r²SCAN+U run on orthorhombic ZrPd2CoO6 [No. 65] finished: net magnetic moment = 0.00 μB per atom